Compound; Space group; Functional; Result
Sr₃Fe₂GaO₉; No. 164; r2SCAN+U; cell volume per atom 11.4 Å3/atom
YCu₂As₂O₄Te₂; No. 12; r2SCAN; "volume-normalised absorption cross-section of a small spherical particle in water over 400–700 nm 9.2 μm²/μm³; volume-normalised absorption cross-section of a small spherical particle in water over 700–1350 nm 8.8 μm²/μm³"
Ca₂Ag₂F₇; No. 12; r2SCAN; "300 K effective density of valence-band states NV 4.5e+20 per cm³; separation of the two highest valence bands in the VBM spin channel 0.70 eV; E_VBM − E_VBM(opposite spin) 0.22 eV"
DyIr₂B₂; No. 70; r2SCAN; cell volume per atom 14.5 Å3/atom
Zr2VAl; P4/mmm; r2SCAN+SOC; "magnetocrystalline anisotropy constant 0.076 MJ/m³; magnetocrystalline energy 0.036 meV per magnetic atom; magnetocrystalline anisotropy field μ₀H_A 0.67 T; magnetic hardness parameter 1.08; upper bound on (BH)_max 16 kJ/m³; spin part of the magnetisation 0.29 T"
HgSn₃SbAs; No. 11; r2SCAN+rVV10; "plasma energy 6.16 eV; Fermi velocity vF (rms) 9.70 ×10⁵ m/s; ρ·λ 13.8 ×10⁻¹⁶ Ω m²; lowest plasma frequency ωp 4.85 eV; maximum plasma frequency 6.83 eV; ρλ along the most favorable axis 11.8 ×10⁻¹⁶ Ω m²"
CaCoTe₂O₈; No. 65; r2SCAN+U; "per-atom electron population of the occupied Co(3d) states 7.1; centre of gravity of the occupied Co 3d states with respect to the top of the valence band -2.61 eV; per-atom electron population of the occupied Te(5s) states 0.7; centre of gravity of the occupied Te 5s states with respect to the top of the valence band -10.27 eV; per-atom electron population of the occupied Te(5p) states 1.3; centre of gravity of the occupied Te 5p states with respect to the top of the valence band -6.09 eV"
CrSn2F6; P-1; r2SCAN+U+rVV10; "stiffness coefficient c45 1.3 GPa; stiffness coefficient c46 8.1 GPa; stiffness coefficient c56 4.6 GPa"
Rb3CaSn2Cl9; P-3m1; r2SCAN+rVV10; energy spacing of the two uppermost valence bands 2.30 eV
Au2SbSe; Cm; r2SCAN; "mean Bader effective charge QB of Au -0.20 e; mean Bader effective charge QB of Sb 0.75 e; mean Bader effective charge QB of Se -0.36 e"
Tl₃DyAs₂O₆; No. 164; r2SCAN; energy spacing of the two uppermost valence bands 0.04 eV
Gd6H2C3O; C2/m; r2SCAN; "mean Bader effective charge QB of Gd 1.57 e; mean Bader effective charge QB of H -0.79 e; mean Bader effective charge QB of C -2.12 e; mean Bader effective charge QB of O -1.48 e"